We ran r2SCAN meta-GGA on S at the Σ13 (510)[001] symmetric tilt grain boundary in fcc Cu (solute swapped for a Cu atom 1.2 Å from the plane of the boundary, one per 0.98 nm² of boundary area) (remark: this method missed its lab check) and found that its segregation energy from a substitutional site in bulk Cu (negative if bound) is -1.09 eV.
We ran HSE06+D3(BJ)//r²SCAN+rVV10 on an individual tantalum adatom on the surface of monolayer 1T-HfS₂ (without surface reaction) (remark: the same calculation in r2SCAN+rVV10 missed its lab check) and found that its binding energy against the free atom (positive if bound) is 5.21 eV.
We ran r2SCAN meta-GGA on the recoil ejection of Al from the surface of bare α-Al2O3(0001) (topmost Al, bonded to 3 O atoms of the slab, initial velocity along the outward normal, 1.37 nm² supercell, T = 0 K) (remark: on a coarse k-mesh that may miss the band edges) and found that its calculated band gap of the slab (before the kick) is 5.41 eV.
When the reaction Mo(CO)6 → Mo(CO)5* + CO* at a full inhibitor layer of aniline (bound by aniline → C6H6N* + ½ H2; 2.0 per nm²), less one molecule per cell, on bare W(110) (1.48 nm² cell, gas at 10 Pa) is calculated with transition-state theory on optB88-vdW//r²SCAN+rVV10 (remark: not checked against measurements; from a constrained structure, not a true saddle; other bonds change too; with estimated vibrations), the log10 of the net rate per site in s⁻¹, ignoring competing reactions (150 °C) is 4.2, the log10 of the net rate per site in s⁻¹, ignoring competing reactions (250 °C) is 4.2 and the log10 of the net rate per site in s⁻¹, ignoring competing reactions (350 °C) is 4.1.
We ran HSE06 hybrid DFT on polar orthorhombic (Pca21) HfO₂ with Y on 6.25% of the cation sites and compensating vacancies on 1.56% of the O sites (fully relaxed, one Hf₃₀Y₂O₆₃ special quasirandom structure (SQS), single-domain, x_1 along the long axis and x_3 along P, with P referenced to fluorite) (remark: not checked against measurements) and found that its piezoelectric constant d33 is -1.6 pm/V, its piezoelectric constant d31 is -3.4 pm/V, its piezoelectric constant d32 is -1.6 pm/V, its piezoelectric constant d15 is -3.3 pm/V, its piezoelectric constant d24 is 5.6 pm/V and its piezoelectric constant d33,f of a clamped film (along c) is -3.00 pm/V.
When the breaking of the P–O linkage by HF in water for phosphosilicate glass modeled as the PO(OH)₂-OPO(OH)₂ cluster (1 M etchant, 3 more waters treated explicitly, associative channel) is calculated with ωB97M-V/C-PCM//B3LYP-D4 (remark: this method missed its lab check), the Gibbs energy barrier at 25 °C (largest rise from the reactants or any minimum reached first) is 78.4 kJ/mol and the log10 of the Eyring rate per bond in s⁻¹ (25 °C, 1 mol/L of etchant) is -0.9.
When one N2 molecule in amorphous HfO2 (at one cell's bottleneck, centred 1.68 Å from the nearest atom of the undisturbed glass, closest contact N to O 1.74 Å, at the transition state) is calculated with r²SCAN+rVV10 (remark: a learned potential made the glass; for the intact gas, which may also react with the glass; the gas reacts beyond the saddle; the gas is partly an ion, which semilocal DFT favours; a lower path may be missing), the Bader charge of the molecule is -0.56 e, the bond length in the molecule is 1.195 Å, the largest displacement of an atom of the glass is 0.69 Å and the strain energy of the glass is 1.84 eV.
When t-ZrO₂ (space group P42/nmc) co-doped with 6.25% Al and 3.12% Ce on cation sites plus 1.56% compensating V_O per O site (unstressed, disorder represented by a single Zr₂₉Al₂CeO₆₃ quasirandom cell) is calculated with HSE06 hybrid DFT (remark: not checked against measurements; the tetragonal cell is distorted, and is tetragonal only on average), the mean optical permittivity is 4.61.